| formula | symmetry | theory | remark | result |
|---|---|---|---|---|
| Al1 Cl4 F4 Rb2 Sc1 | I4/mmm | LDA | - | directionally averaged hole effective mass (harmonic mean) 1.401 m_0; modulus of rigidity (Hill average) 32.64 GPa; modulus of elasticity (Hill average) 82.53 GPa; maximum zone-centre vibrational frequency of the computational cell 598.3 cm^-1; excess enthalpy over a mechanical mixture of P4/mmm RbScF2Cl2 and P4/mmm RbAlF2Cl2 -8.156 meV atom⁻¹; Voigt-Reuss-Hill Poisson ratio ν_VRH 0.264 |
| Bi4 Ga4 Ge4 S1 Se3 | P3m1 | r²SCAN+D3(BJ) | doubtful | directionally averaged hole effective mass (harmonic mean) 0.257 m_0 |
| AgCrP2S6 (silver chromium thiophosphate) | P2/c | rVV10 | not the ground state; doubtful | directionally averaged hole effective mass (harmonic mean) 1.969 m_0 |
| ZnGeO3 (zinc metagermanate) | Ibam | r²SCAN | doubtful | directionally averaged hole effective mass (harmonic mean) 1.535 m_0 |